formula; symmetry; case; functional; remark; result; observed
4H-SiC; #186; at a pressure of 7.5 GPa; r2SCAN; -; "shear modulus (Hill average) 210.2 GPa; Young's modulus (Hill average) 495.2 GPa; elastic constant C11 567.5 GPa; elastic constant C12 135.4 GPa; elastic constant C13 68.75 GPa"; "SiC (4H, P63mc): Young's modulus = 480 GPa (single crystal, 298 K, p-type layer, doubly-clamped beams, resonant beam frequency); SiC (4H, P63mc) at ambient pressure: C13 = 52 GPa (300 K); SiC (hexagonal (4H, 6H), P63mc) at ambient pressure: C11 = 502 GPa (single crystal, one value given for both 4H and 6H), C12 = 95 GPa (single crystal, one value given for both 4H and 6H); SiC (α, P63mc) at ambient pressure: shear modulus = 178 GPa (ceramic, 298 K, sintered)"
NaInTe2; P-3m1; -; BEEF-vdW; doubtful: the pseudopotential, basis or grid may have caused an error; lowest optical phonon at the zone centre (negative if imaginary) -31.72 cm⁻¹; -
rhombohedral Sn5C2Si3; #160; -; PBEsol; -; density of states within about 0.2 eV of the Fermi level 0.309 states/eV per atom; -
MgLi5; P-62m; on the lattice of MgSn5; r2SCAN; -; density of states within about 0.2 eV of the Fermi level 0.479 states/eV per atom; -